{"compound": "C10H6O2", "space_group": "P-1", "method": "r²SCAN+rVV10+SOC", "remark": "doubtful", "hole mass (harmonic mean over directions) [m_e]": 1.813}
{"compound": "tetragonal CsBaBi", "space_group": "P4/nmm", "system": "under 3 GPa", "method": "LDA", "hole mass (harmonic mean over directions) [m_e]": 0.602}
{"compound": "monoclinic CsH3Zn2S2O10", "space_group": "C2/m", "method": "HLE17", "remark": "doubtful", "hole mass (harmonic mean over directions) [m_e]": 4.360}
{"compound": "monoclinic Ag2ZnGa2S5", "space_group": "Cm", "system": "under biaxial strain of -0.5% in the (001) plane", "method": "r2SCAN", "hole mass (harmonic mean over directions) [m_e]": 0.823, "energy relative to the unstrained cell [meV/atom]": 0.330, "mean in-plane stress, positive in tension [GPa]": -0.442}
{"compound": "monoclinic Ag2MgSnSTe3", "space_group": "Cc", "method": "mBJ", "hole mass (harmonic mean over directions) [m_e]": 0.378}
{"compound": "hexagonal MoSe2", "space_group": "P-6m2", "system": "under 1 GPa", "method": "rev-vdW-DF2", "hole mass (harmonic mean over directions) [m_e]": 1.315, "median energy of the optical transitions [eV]": 3.585, "measured": "MoSe2 (phase not stated): hole mass 0.67 m_e (monolayer, spin-resolved, lighter of two spin-split valence bands)"}
{"compound": "chalcopyrite AgGaSe2", "system": "shear strain of +0.75% between the [110] and [001] directions", "method": "r2SCAN", "hole mass (harmonic mean over directions) [m_e]": 0.245, "energy relative to the unstrained cell [meV/atom]": 0.090, "shear stress [GPa]": 0.163}
{"compound": "monoclinic In3Ga2AlP6", "space_group": "Pm", "system": "shear strain of +2.25% between the [010] and [100] directions", "method": "r2SCAN", "hole mass (harmonic mean over directions) [m_e]": 0.254, "energy relative to the unstrained cell [meV/atom]": 2.044, "shear stress [GPa]": 1.270}